Calculated properties

With r²SCAN with HSE06 band edges, we obtain for potassium incorporated on the barium sublattice (K_Ba) in Ba3 O4 Sr1 [Cmmm, orthorhombic] (2a position (0, 0, 0), optimal growth conditions for forming this defect) (remark: further charges may be stable) an E_f(q = 0, E_F = E_VBM) of 0.56 eV and an E_f(q = -1, E_F = E_VBM) of 0.78 eV.